silicon contacted by amorphous Ti0.50Si0.50 (sample 1) with Ga in place of Si at site 2 of plane 3 (4 neighboring Si atoms)
functional: HSE06 + SOC
dopant segregation energy referenced to the bulk: -0.74 eV
Φ_Bn shift: 0.380 eV

P_i in the a-Ni0.50Si0.50 layer of a contact to Si (site 2, coordination 1 Ni + 6 Si, sample 3)
functional: r2SCAN (VASP, relaxed, force limit: 0.045)
dopant segregation energy referenced to the bulk: -0.24 eV
Φ_Bn shift: -0.244 eV
volume change on adding the dopant: 11.2 Å^3